Simulation summary

| formula | symmetry | system | functional | remark | result |
|---|---|---|---|---|---|
| Fe2STe | - | sheet, +4.8% uniaxial strain in its plane, at right angles to a shortest lattice vector | BLYP | doubtful | energy relative to the unstrained cell 33.95 meV/atom; uniaxial stress, positive in tension 3.492 N/m |
| ordered Mo0.5W0.5O3 | P4mm | under uniaxial strain of -1.5% in the [100] direction | PET-MAD-S 1.6 (machine-learned potential) | - | energy relative to the unstrained cell 2.094 meV/atom; uniaxial stress, positive in tension -3.155 GPa |
| SiC | R-3m | -0.8% uniaxial strain along [11-20] | SevenNet-l3i5 (machine-learned potential) | - | energy relative to the unstrained cell 0.634 meV/atom; uniaxial stress, positive in tension -2.224 GPa |
| Sn2HfGeSi2N8 | Pm | ε_biax = -0.8% in the (001) plane | LDA | - | energy relative to the unstrained cell 1.257 meV/atom; mean in-plane stress, positive in tension -1.891 GPa |
| A7 Sb | - | under uniaxial strain of -0.75% in the [1-100] direction | PBE | - | energy relative to the unstrained cell 0.358 meV/atom; uniaxial stress, positive in tension -0.460 GPa |
| ordered W0.5Mo0.5SSe | Pm | under uniaxial strain of +4.5% in the [100] direction | SevenNet-l3i5+D3(BJ) (machine-learned potential) | - | energy relative to the unstrained cell 15.00 meV/atom; uniaxial stress, positive in tension 5.873 GPa |
| FeCoNi2 | Pmm2 | ε_biax = +0.8% in the (010) plane | MEAM (force field) | - | energy relative to the unstrained cell 1.296 meV/atom; mean in-plane stress, positive in tension 2.283 GPa |
| Ba6SiGeO10 | I-42m | -1% biaxial strain in the (110) plane | PBEsol | - | energy relative to the unstrained cell 1.656 meV/atom; mean in-plane stress, positive in tension -1.524 GPa |